DFT results

reaction Ru(acac)2* → Ru(acac)* + acac* on Al/Ru-terminated RuAl(110), acac: acetylacetonate by rev-vdW-DF2 (remark: a much lower path may exist; DFT didn't follow the whole path) -> Ru-O distance in the transition state (breaking bond) 2.77 Å, magnitude of the transition state's imaginary frequency (rigid slab) 70 cm-1, net Bader charge on the adsorbate in the transition state -2.20 e, zero-point correction to the forward barrier -0.10 eV